DFT results

With r²SCAN, we obtain for neutral antisite Sr on the Bi sublattice (4-fold site) in Bi2Pd2Sr [P-1, triclinic] (30-atom supercell) a mean outward shift of the defect site's first shell of neighbours of 0.145 Å and a largest shift of a host atom of 0.208 Å.
Calculations on neutral antisite Sc on the In sublattice (site 2 of 2) in In3Sc12Ti [P4/mmm, tetragonal] (32-atom supercell) with r²SCAN yield a mean outward shift of the defect site's first shell of neighbours of 0.010 Å and a largest shift of a host atom of 0.066 Å.
With r²SCAN, we obtain for a neutral Al vacancy in AuAlS2 [P2/c] (32-atom cell) a mean outward shift of the defect site's first shell of neighbours of 0.064 Å and a largest shift of a host atom of 0.185 Å.
With GGA-PBEsol, we obtain for neutral antisite Ni on the Fe sublattice (next to 2 Co, 4 Fe, 5 Ni and 1 Pd) in Co2Fe6Ni3Pd [P2/m, monoclinic] (24-atom supercell) a mean outward shift of the defect site's first shell of neighbours of -0.013 Å and a largest shift of a host atom of 0.037 Å.
With r²SCAN, we obtain for neutral antisite Nb on the Rh sublattice in Cu4NbRh [F-43m, cubic] (24-atom supercell) a mean outward shift of the defect site's first shell of neighbours of 0.018 Å and a largest shift of a host atom of 0.046 Å.
With r²SCAN, we obtain for a neutral Sc vacancy in ScHfAg4 [P4/mmm] (24-atom cell) a mean outward shift of the defect site's first shell of neighbours of -0.067 Å and a largest shift of a host atom of 0.086 Å.
Calculations on neutral antisite Nb on the Ta sublattice (site 2 of 2) in C5NbTa2V2 [R3m, rhombohedral] (40-atom supercell) with r²SCAN yield a mean outward shift of the defect site's first shell of neighbours of 0.015 Å and a largest shift of a host atom of 0.026 Å.
Calculations on neutral antisite La on the Zn sublattice in GaLa3Zn2 [Cmmm, orthorhombic] (24-atom supercell) with r²SCAN yield a mean outward shift of the defect site's first shell of neighbours of 0.184 Å and a largest shift of a host atom of 0.288 Å.
With r²SCAN, we obtain for a neutral Ni vacancy in CoNiPtSi6 [P3m1, trigonal] (36-atom supercell) a mean outward shift of the defect site's first shell of neighbours of -0.095 Å and a largest shift of a host atom of 0.249 Å.
With r²SCAN, we obtain for a neutral Pt vacancy (site 1 of 3) in La2ScPt4Al3 [P-4m2] (30-atom cell) a mean outward shift of the defect site's first shell of neighbours of -0.150 Å and a largest shift of a host atom of 0.172 Å.
Calculations on a neutral Te vacancy (site 3 of 3) in NbW3Se5Te3 [Cm] (24-atom cell) with r2SCAN+rVV10 yield a mean outward shift of the defect site's first shell of neighbours of -0.190 Å and a largest shift of a host atom of 0.244 Å.
Calculations on a neutral Ta vacancy (site 3 of 5) in ordered Ta2.5Nb1.5CN [P3m1, trigonal] (48-atom supercell) with r²SCAN yield a mean outward shift of the defect site's first shell of neighbours of 0.036 Å and a largest shift of a host atom of 0.075 Å.
Calculations on a neutral Ni-on-Sc antisite in ScIr2NiB [P4/mmm] (30-atom cell) with r²SCAN yield a mean outward shift of the defect site's first shell of neighbours of -0.020 Å and a largest shift of a host atom of 0.105 Å.
With GGA-PBEsol, we obtain for a neutral O vacancy (site 1 of 3) in Ag6ClF3Mo2O7 [P3m1, trigonal] (38-atom supercell) (remark: doubtful: the result may have an error that comes from the set-up or the analysis) a mean outward shift of the defect site's first shell of neighbours of -0.015 Å.
With r²SCAN, we obtain for a neutral Ti-on-Sb antisite (site 2 of 2) in Ti11Sb5 [C2] (32-atom cell) a mean outward shift of the defect site's first shell of neighbours of -0.056 Å and a largest shift of a host atom of 0.264 Å.
With r²SCAN, we obtain for a neutral Mg-on-Au antisite (site 4 of 5) in MgPd3Au12 [P4/mmm] (32-atom cell) a mean outward shift of the defect site's first shell of neighbours of -0.006 Å and a largest shift of a host atom of 0.175 Å.